Computed values

| compound | case | method | remark | result |
|---|---|---|---|---|
| clean W(110) | reaction Hf(NEtMe)4 → C12H31HfN4* + H* (by C-H scission; Hf(NEtMe)4 = tetrakis(ethylmethylamido)hafnium) at a full inhibitor layer of bis(dimethylamino)dimethylsilane (bound by SiMe2(NMe2)2 → SiC4H12N* + C2H6N*; 1.3 per nm²), lateral cell area: 1.48 nm² | r²SCAN+rVV10 | not checked against measurements; an unconfirmed saddle | transition-state level, with the zero of energy at the separated reactants 0.84 eV; activation energy Ea referenced to the adsorbed state 1.68 eV; ΔETS = ETS(with inhibitor) − ETS(without inhibitor), best site on each surface 4.25 eV |
| 6-cation-layer CeO2(100) slab (fluorite, Fm-3m) in vacuum | 1 H2O adsorbed on each surface per 29 Å² cell | r²SCAN+rVV10 | not checked against measurements; sensitive to the arrangement of H; the k-mesh can miss a band edge | electron affinity from the bulk CBM, averaged over both surfaces 4.51 eV |
| hafnon (hafnium silicate) | H_i center, charge +1, atom: O with 1 H at 1.00 Å, 1 Si at 1.71 Å and 2 Hf at 2.29 to 2.48 Å, 1.0 Å from the defect | r²SCAN ΔSCF | such values missed their lab check | EB(O 1s) − EB(O 1s, perfect crystal) 2.81 eV; O 1s initial-state CLS vs. defect-free bulk 2.37 eV; final-state relaxation contribution to the O 1s BE shift from the perfect-lattice value 0.44 eV |
| gaseous V(OH)4 | name: tetrahydroxovanadium | binary-encounter-Bethe (BEB) theory on Hartree-Fock orbitals with an ωB97M-V threshold | not checked against measurements; its ionization threshold is unsure; Hartree-Fock's electronic state may differ from DFT's | total electron-impact ionization cross section Q_ion(70 eV) 9.49 Å²; total electron-impact ionization cross section Q_ion(100 eV) 9.88 Å²; total electron-impact ionization cross section Q_ion(200 eV) 8.69 Å²; total electron-impact ionization cross section Q_ion(500 eV) 5.55 Å²; total electron-impact ionization cross section Q_ion(1000 eV) 3.48 Å² |
| one magnesium atom on an unsupported GaS monolayer with one sulfur vacancy on the upper side | landing site when arriving from above, periodic 63-atom sheet | HSE06+rVV10 on r²SCAN+rVV10 geometries | - | top filled electronic level, measured from the vacuum level on the side where the atom sits -5.41 eV; lowest unoccupied molecular orbital (LUMO) energy with respect to the vacuum on the atom's side of the sheet -3.63 eV |
| Nb at the Σ3 (112)[1-10] symmetric tilt grain boundary of bcc Mo | 0.73 nm² per solute atom | PBEsol | only its sign in r2SCAN was checked against measurements | Δ(2γ_int) per solute atom in the Rice-Wang model, solute at its most stable site on either fracture surface (negative = embrittling) -0.18 eV |
| gaseous Ti(NCO)4⁻ | doublet, anion of: tetrakis(isocyanato)titanium | ωB97X-D3(BJ) | - | charge on the Ti atom from Hirshfeld population analysis (HPA) 0.65 e; Hirshfeld charge on each isocyanato ligand -0.41 e; Hirshfeld atomic spin population of titanium 0.85; Hirshfeld spin population on each isocyanato ligand 0.04 |
| AlClI(a) → AlCl(a) + I(a) on the Al-terminated (110) face of Al3Ta | - | harmonic transition-state theory on r²SCAN+rVV10//rev-vdW-DF2 | the same calculation in rev-vdW-DF2 missed its lab check on barriers | 200 °C forward rate constant, log10(k/s⁻¹) 5.8; 300 °C forward rate constant, log10(k/s⁻¹) 7.0; 400 °C forward rate constant, log10(k/s⁻¹) 7.8; log10 of the reverse rate constant in s⁻¹ at 300 °C, per site at unit coverages 11.2 |
| (Ca, Ge) co-doped layered hexagonal AlN with 12.5% Ca and 12.5% Ge on the cation sites, layers held flat | σ = 0, single SQS configuration, Al36Ca6Ge6N48 | r²SCAN+rVV10 | the same calculation in HSE06 missed its lab check | computed VBM–CBM gap (counting any defect levels) 2.1 eV |
| reactant complex of the gas-phase reaction Hf(N(CH3)2)4 + cyclo[NHSiH2NHSiH2] → Hf(NHSiH2NHSiH2N(CH3)2)(N(CH3)2)3 | singlet; second reactant: a molecular model of a silazane ring of two Si; surface modeled: silicon nitride | ωB97M-V//ωB97X-D3(BJ) | not checked against measurements; a structure keeps a stray imaginary mode | relative enthalpy ΔH at 298 K (isolated reactants taken as zero) -65.0 kJ/mol |
| gaseous ZrEtCl3 | name: trichloro(ethyl)zirconium | binary-encounter-Bethe (BEB) theory on Hartree-Fock orbitals with an ωB97M-V threshold | not checked against measurements; Hartree-Fock's electronic state may differ from DFT's | electron-impact ionization rate constant (Maxwellian EEDF, Te = 2 eV) 2.8e-16 m³/s; electron-impact ionization rate constant (Maxwellian EEDF, Te = 3 eV) 2.8e-15 m³/s; electron-impact ionization rate constant (Maxwellian EEDF, Te = 5 eV) 2.1e-14 m³/s; electron-impact ionization rate constant (Maxwellian EEDF, Te = 10 eV) 1.2e-13 m³/s |
| zincblende gallium arsenide | O_As center, charge 0, spin 1/2, about C3v symmetry, nucleus: As with 4 Ga at 2.45 to 2.48 Å, 8.33 Å from the atom with the most spin, mean of 6 alike | HSE06 | this charge is never the stable one; the isotropic part lacks core polarization; in a test radical the isotropic part was over 25% off the all-electron value | ⁷⁵As A-tensor principal value closest to zero 6.27 MHz; intermediate-magnitude principal value of the ⁷⁵As hyperfine tensor 6.36 MHz; ⁷⁵As principal hyperfine coupling constant of largest magnitude 8.32 MHz |
| first intermediate in the aqueous cleavage of the Si-Si bond of Si(OH)3-SiH3 (a cluster model of silicon) by water | 3 further explicit waters, in pure water, associative path; at this point: adduct | B3LYP-D4/C-PCM | - | Si-Si bond distance (bond to the leaving group) 2.343 Å |
| La-substituted rutile TiO2 (16-f.u. supercell, 2 La_Ti, 1 oxygen vacancy) | lowest-energy config. found, stress = 0, SG P1, ideal rutile axes, a ≤ b | r²SCAN+rVV10 | not checked against measurements; the rutile cell is partly reconstructed; the rutile cell can't hold a distortion that may lower it | lattice constant a 4.652 Å; lattice parameter b 4.721 Å; c 3.111 Å; cell volume divided by the number of formula units 34.01 Å³; maximum deviation from 90° of the angles between lattice vectors 4.9 degrees |
| gaseous SnF3(NH2) | name: amidotrifluorotin | PBE0-D3(BJ)//ωB97X-D3(BJ) | not checked against measurements | vertical ionization energy 11.41 eV; adiabatic ionisation energy 10.37 eV; vertical electron affinity 0.77 eV; adiabatic electron affinity 1.77 eV; first VDE of the corresponding monoanion 3.28 eV |
| interstitial N at the Σ3 (111)[1-10] symmetric tilt grain boundary in fluorite NiSi2 | 0.88 nm² per solute atom | RPBE | not checked against measurements | segregation energy of the most favorable segregation site, with respect to an interstitial site in bulk NiSi2 (negative for binding) -0.79 eV |